* CsRb3Br4F4 [Amm2]: RS-DDH theoretical bandgap energy 5.51 eV
* ordered ZnSe0.4Te0.6(100) slab [No. 44], t_film = 6.3 Å: DFT-HSE06 average distance from each atom to its closest neighbor 2.498 Å, film thickness measured between the outermost atomic centers 4.747 Å, shortest interatomic distance d_min 2.404 Å
* RbLiCdS2 [C2/m], (010) surface, 8.4 Å film: DFT-HSE06 ionisation energy 5.18 eV
* YRh2Zn3 [No. 191], Al-on-Zn substitution, 1 of 18 replaced: DFT-HSE06 DOS within ~0.4 eV of E_F 0.405 states/eV per atom
* Ga4Al4Te3Se5 [No. 156], neutral vacant Se site (site 3 of 5), 48-atom cell, μ_i = μ_i(pure element): rev-vdW-DF2 (remark: doubtful: it includes the strain energy of another functional's geometry) defect formation energy 3.57 eV
* FeIrGa [P-62m], (10-10) surface, 4.1 Å film: DFT-r2SCAN DOS within ~0.2 eV of E_F 0.637 states/eV per atom, DOS spin polarization near E_F -17.47 %, maximum local spin moment 3.290 Bohr magnetons
* CrB-type nickel monoboride: DFT-r2SCAN DOS within ~0.2 eV of E_F 0.269 states/eV per atom, average band velocity magnitude at E_F 5.086 10⁵ m/s
* silver lanthanum tungstate [No. 82]: DFT-HSE06 E_form -2.30 eV atom⁻¹
* ScAlV2O8 [No. 119]: TM E_form -2.67 eV atom⁻¹
* Ti2Ag [No. 139], Rh-on-Ag substitution, 1 of 9 replaced: DFT-r2SCAN length of lattice vector a 2.948 Å, c-axis lattice parameter 11.68 Å, ⟨d⟩ from the doped site to its 12 NNs 2.900 Å, relative change in mean atomic volume -0.960 %
* ordered WS1.5Te0.5 [No. 12], two-dimensional crystal, 3-layer stack: BEEF-vdW theoretical lowest direct bandgap 1.399 eV
* Np2Pt2In(100) slab [No. 127], t_film = 7.6 Å: DFT-PBEsol work function Φ 3.30 eV
* Ti2AlN [No. 160]: DFT-r2SCAN length of lattice vector a 2.968 Å, c-axis lattice parameter 20.57 Å
* Ba2NbN3 [C2/c], neutral Nb vacancy, 24-atom cell: DD-PBE0 theoretical largest spacing between adjacent energy levels near the Fermi level 1.211 eV, theoretical E_gap (HOMO-LUMO) 0.810 eV, net μ_spin per cell 5 Bohr magnetons, maximum local spin moment 1.593 Bohr magnetons
* Hf6Sb2As [P-62m], (10-10) surface, 12.9 Å film: DFT-PBEsol E_surf 1.48 J/m²
* SrAu3 [R-3m], (11-20) surface, 11.7 Å film: DFT-PBEsol DOS within ~0.2 eV of E_F 0.369 states/eV per atom
* YScZn6 [No. 123], neutral vacant Zn site (next to 2 Sc, 4 Y and 8 Zn), 32-atom simulation cell: DFT-HSE06 DOS within ~0.4 eV of E_F 0.265 states/eV per atom
* YNi4In [F-43m], neutral In vacancy, 24-atom cell, from the pure elements: PET-OMat-S (machine-learned potential) defect formation energy 1.39 eV
* BaTiV2O8(10-10) slab [No. 164], t_film = 9.5 Å: vdW-DF3-opt1 (remark: doubtful: it includes the strain energy of another functional's geometry) E_surf 1.23 J/m²
* SrCu2As2(100) slab [No. 129], t_film = 10.6 Å: DFT-PBEsol E_surf 0.84 J/m²
* V11Co [Immm]: PET-OMat-S (machine-learned potential) E_form -0.06 eV atom⁻¹
* molybdenum ditelluride [No. 187], two-dimensional crystal, 1L: HSE12 theoretical bandgap energy 1.63 eV [measured: MoTe2 (phase not stated): optical gap = 1.1 eV (monolayer, A-exciton energy)]
* HfTa2NbC4(11-20) slab [No. 160], t_film = 7.9 Å: DFT-r2SCAN work function Φ 3.67 eV
* MgNi2IrO6 [No. 146], Co-on-Ni substitution (site 1 of 2), 1 of 8 replaced: DFT-PBEsol substitutional energy -0.55 eV
* CoSeBr [Pmmn], sheet, 2 layers: DFT-r2SCAN DOS within ~0.2 eV of E_F 0.224 states/eV per atom, maximum local spin moment 0.200 Bohr magnetons
* calcium iridate [No. 182]: r2SCAN+SOC DOS within ~0.4 eV of E_F 0.351 states/eV per atom
* Ti3InS6 [No. 148], Ni-on-In substitution, 1 of 4 replaced: DFT-PBEsol DOS within ~0.4 eV of E_F 0.499 states/eV per atom
* YbAuIn [P-62m], (10-10) surface, 6.7 Å film: DFT-r2SCAN E_surf 1.06 J/m²
* CsNa2P [Pmmn], neutral H interstitial, 32-atom cell, from the pure elements: BEEF-vdW defect formation energy 0.37 eV
* disilver trioxide [No. 43], W-on-Ag substitution, 1 of 12 replaced: DFT-PBEsol theoretical E_gap (HOMO-LUMO) 0.000 eV, theoretical largest spacing between adjacent energy levels near the Fermi level 0.204 eV
* RhPt2Zn4 [I4/mmm]: PET-OMAD-S (machine-learned potential) (remark: doubtful: it relaxed to a cell whose proportions differ from the given one's by over 8%) E_form -0.47 eV atom⁻¹
* eldfellite (NaFeS2O8), neutral Fe-on-S antisite, 36-atom simulation cell: r2SCAN+rVV10 (remark: not the ground state) net μ_spin per cell 17 Bohr magnetons, maximum local spin moment 4.054 Bohr magnetons